Simulation summary

Cu3AgCo in R3m, No. 160, (0001) in-plane biaxial strain of -1% by BEEF-vdW => magnetization M 0.33 Bohr magnetons per atom
SnNaAs in P6_3mc, No. 186 by PBEsol (remark: doubtful: the gap is so narrow that the bands may be inverted) => harmonic mean of the directional hole effective masses 0.350 m₀
KBiSSe in R3m, R3m order with 50% unlike pairs by PBEsol => conduction-band effective mass 0.20 m₀
Ni2AgCu5 in Pmm2, -3% uniaxial strain along [100] by EAM (force field) => V/N 12.4 Å³/atom
Ne in Fm-3m, No. 225 by HSE06+D3 (remark: doubtful: the pseudopotential, basis or grid may have caused an error) => bulk modulus K 5 GPa; vs measured: Ne (solid, Fm-3m): bulk modulus 1 GPa (solid)
Pb6Se5Te in P-3m1 by PBEsol (remark: doubtful: the gap is so narrow that the bands may be inverted) => conduction-band effective mass 0.11 m₀
ordered Hf0.5Ti0.5Zr2Ga2 in P4/m, No. 83 by r2SCAN => cell length a 7.156 Å, ρ_calc 7.457 g/cm^3, ⟨d_NN⟩ 2.679 Å
GeBr2 in P-3m1, No. 164 by BEEF-vdW => G_H 7.28 GPa, E_Hill 18.70 GPa, elastic modulus C11 38.81 GPa, elastic modulus C12 10.61 GPa, elastic modulus C13 6.88 GPa
body-centered tetragonal NbO2 in I4_1/a, No. 88, (001) in-plane biaxial strain of -1% by PBEsol (remark: without LO-TO splitting) => ω_max(Γ) 771 cm-1
IrBa in R-3m, No. 166 by MACE-MPA-0 (machine-learned potential) => V/N 37.6 Å³/atom
PdIn in Pm-3m, -3% biaxial strain in the (111) plane by PBEsol => computed electronic band gap 0.00 eV; vs measured: unstrained PdIn (B2, Pm-3m): band gap 0 eV (a metal, no gap)
SnLi7 in P-1, No. 2, constrained to the Li7Al lattice by PBEsol => DOS within ~0.2 eV of E_F 0.322 states/eV per atom, G_H 10.31 GPa, E_Hill 26.79 GPa, Poisson's ratio (Voigt–Reuss–Hill average) 0.299, longitudinal acoustic velocity (polycrystalline average) 4.322 km s⁻¹, polycrystalline shear wave velocity 2.312 km s⁻¹
RhCa3O6 in Fm-3m, No. 225 by r2SCAN => formation energy from the elements -2.03 eV atom⁻¹
A-type Pu2O3, uniaxially strained by +2.4% along [11-20] by PBEsol (remark: doubtful) => DOS within ~0.2 eV of E_F 1.918 states/eV per atom, near-E_F spin polarization 100 %
C4H4I2ZnN2 in Imma, No. 74 by r2SCAN+D3(BJ) => computed minimum direct band gap 1.955 eV
SnAg2CaS4 in I-42m, No. 121 by WC => computed electronic band gap 0.97 eV
ordered HgSe0.8Te0.2 in P3m1, No. 156 by Stillinger-Weber (force field) => elastic modulus C44 15.93 GPa, Poisson's ratio (Voigt–Reuss–Hill average) 0.343, longitudinal acoustic velocity (polycrystalline average) 2.946 km s⁻¹, polycrystalline shear wave velocity 1.441 km s⁻¹, elastic Debye temperature θ_D 156.5 K
AuTi5 in C2/m, No. 12 by r2SCAN => ρ_calc 7.182 g/cm^3, ⟨d_NN⟩ 2.793 Å, cell length a 9.686 Å, b lattice parameter 3.605 Å, c 6.094 Å, cell angle beta (conventional cell) 108.5 degrees
Cu4Y2As5 in I4/mmm, No. 139, uniaxially strained by +0.8% along [110] by PBEsol => computed electronic band gap 0.00 eV
ordered Li3As0.5P0.5 in P-6m2, No. 187 by HSE06 => formation energy from the elements -0.79 eV atom⁻¹
Ga3Co4Mn in Pmmm, No. 47 by PET-OMat-S (machine-learned potential) => G_H 71.57 GPa, E_Hill 188.1 GPa, Poisson's ratio (Voigt–Reuss–Hill average) 0.315, longitudinal acoustic velocity (polycrystalline average) 5.508 km s⁻¹, polycrystalline shear wave velocity 2.866 km s⁻¹, elastic Debye temperature θ_D 418.1 K
BiIr2AsS2 in P2_1, No. 4 by vdW-DF-C09 => computed minimum direct band gap 1.331 eV
ScLuH2Br4 in P-62m, No. 189 by MS0 (remark: doubtful: it includes the strain energy of another functional's geometry) => formation energy from the elements -1.56 eV atom⁻¹
Zn6AuMn in P4/mmm, No. 123, ferromagnetic (001) planes stacked antiferromagnetically by PBEsol => V/N 13.9 Å³/atom
TiV2W in Immm by MACE-MPA-0 (machine-learned potential) => V/N 14.9 Å³/atom
TlCdSbS in R3m, No. 160 by r2SCAN => DOS within ~0.2 eV of E_F 0.044 states/eV per atom
TlSrO6Cl in P312, No. 149 by PBEsol (remark: doubtful) => average high-frequency dielectric constant 4.375, zero-frequency electronic refractive index (directional average) 2.092
W4VSi3 in I4/mcm, No. 140 by PBEsol => V/N 13.8 Å³/atom
Sn3In3Au4Sb2 in R3m, No. 160, (0001) in-plane biaxial strain of +0.5% by PBEsol => V/N 24.6 Å³/atom
AgAu4AlSn2 in Pmm2 by PBEsol => ρ_calc 12.85 g/cm^3, ⟨d_NN⟩ 2.761 Å, cell length a 4.900 Å, b lattice parameter 6.479 Å, c 4.722 Å, mean distance between the aluminum site and the 12 closest atoms 2.969 Å
Au5Ag3Ti4 in I4mm, No. 107, ordered, space group I4mm, 40% unlike pairs by vdW-DF3-opt2 (remark: doubtful: it includes the strain energy of another functional's geometry) => energy difference ΔE with respect to the Imm2 ordered configuration 7.592 meV/atom
Cu2BaSb2 in P4/nmm, No. 129 by r2SCAN => computed electronic band gap 0.00 eV